Calculated properties

Q: What does PBEsol give for MoCrNb2Ta8 (I4/mmm, No. 139)?
A: The DOS within ~0.4 eV of E_F is 1.192 states/eV per atom.

Q: What does SCAN give for MoSnSe4 (Cm, No. 8) (at 8 GPa)?
A: The optical reflectance for 589 nm light is 50.83 %, the RI at 589 nm is 3.004, the extinction coefficient at 589 nm is 2.899, the RI at 193 nm is 1.724 and the extinction coefficient at 193 nm is 2.601.

Task: estimate the MS-B86bl result for GaAlIn2Ti2Hf2 (Pmm2, No. 25).
Answer: calculated band-gap energy 0.00 eV

Task: estimate the LDA result for Bi2SbAsS6Se2 (P1, No. 1).
Answer: calculated lowest direct bandgap 1.306 eV